Calculated properties

compound	space group	system	functional	result	measured
LaScOS2	P2_1/m	-	r2SCAN+rVV10	density 4.26 g/cm³; energy above competing phases 20 meV/atom; cohesive energy 6.44 eV/atom	-
NaCuZr2F11	P-1	-	r²SCAN	density 3.78 g/cm³; energy above competing phases 13 meV/atom; cohesive energy 5.21 eV/atom	-
KHgAu(CN)3	C2/m	-	r2SCAN+rVV10	density 5.11 g/cm³; energy above competing phases 290 meV/atom; cohesive energy 4.68 eV/atom	-
PdRh2TiTe6	P-31c	ISPIN = 1	r²SCAN	density 7.64 g/cm³; cohesive energy 3.84 eV/atom; states at Fermi level 0.784 per eV per atom	-
ZrNi4Sb	F-43m	-	r²SCAN	density 9.12 g/cm³; cohesive energy 4.80 eV/atom; states at Fermi level 0.18 per eV per atom	-
BaCu2As2	I4/mmm	-	r²SCAN	density 6.61 g/cm³; energy above competing phases 8 meV/atom; cohesive energy 3.73 eV/atom; states at Fermi level 0.48 per eV per atom	-
europium iron arsenide	I4/mmm	-	r²SCAN	density 7.19 g/cm³; energy above competing phases -57 meV/atom; cohesive energy 4.10 eV/atom; states at Fermi level 0.23 per eV per atom	-
Ga2(NH2)F5	P1	-	r2SCAN+rVV10	density 4.34 g/cm³; cohesive energy 4.14 eV/atom	-
YAuGe	P63mc	-	PBE	density 9.35 g/cm³; energy above competing phases -82 meV/atom; cohesive energy 4.51 eV/atom; states at Fermi level 0.15 per eV per atom	-
KBrF2	P4/mmm	-	r2SCAN+rVV10	density 3.17 g/cm³; energy above competing phases 47 meV/atom; cohesive energy 2.88 eV/atom	-
TaCoP	Pnma	no spin	PBE	density 11.78 g/cm³; cohesive energy 6.38 eV/atom; states at Fermi level 0.73 per eV per atom	-
Ba2CrOsO6	Fm-3m	-	PBE	density 7.94 g/cm³; energy above competing phases 129 meV/atom; cohesive energy 5.57 eV/atom	-
Li2Mn2OSe2	I4/mmm	-	r²SCAN	density 4.32 g/cm³; energy above competing phases 39 meV/atom; cohesive energy 3.89 eV/atom	-
BaFeO3	R-3m	-	r2SCAN+U	density 5.98 g/cm³; energy above competing phases 11 meV/atom	BaFeO3 (perovskite type): density 6.303 g/cm³ (X-ray cell volume)
LiBa3Pd	P6_3/mmc	-	r2SCAN+rVV10	density 3.78 g/cm³; cohesive energy 2.76 eV/atom; states at Fermi level 0.658 per eV per atom	-
thallium cobalt trichloride	Pm-3m	-	r2SCAN+U+rVV10	density 5.34 g/cm³; energy above competing phases 24 meV/atom	-